DFT results

Within PBEsol on rescaled r²SCAN geometries, a single S atom inserted into amorphous Ti37Al27C36 (mean of the supercells, without zero-point correction) (remark: not checked against measurements; a cell of the glass isn't fully settled; the settled glass's own saddles weren't calculated, which makes the barrier unsure; for H in metallic glasses such barriers are mostly above the measured ones; a learned potential made the glass) is found to have an activation energy for permeation per atom relative to triplet S2 gas of -0.33 eV.
Within DFT-r2SCAN, S_C at the Si core of the 30° Shockley partial dislocation in SiC (carborundum) (F-43m, no. 216) (Burgers vector 1/6⟨112⟩, line along ⟨110⟩, glide plane (111), core structure: glide set, with its core atoms paired along the line, one defect per 12.3 Å of line) (remark: this method missed its lab check in Si) is found to have a defect–dislocation interaction energy, attraction counted as positive, Fermi energy 0.49 eV above the valence band edge of 0.81 eV and a defect–dislocation interaction energy, attraction counted as positive, Fermi energy 1.72 eV above the valence band edge of 0.88 eV.